Simulation summary

monoclinic HfO2 (space group P21/c, No. 14), Tc dopant on a Hf site, ground-state configuration in each charge state | DD-r²SCAN (remark: the supercell may bias an open shell's anisotropy; not checked against measurements) | lowest eigenvalue of the elastic dipole tensor in charge state +1, with the Fermi level at the VBM (positive for lattice expansion): -10.9 eV | intermediate principal value of the elastic dipole tensor (positive = expansive) for charge state +1, Fermi level at the VBM: -8.1 eV | maximum eigenvalue of the elastic dipole tensor P_ij for q = +1 and E_F = E_VBM (positive = expansive): -5.9 eV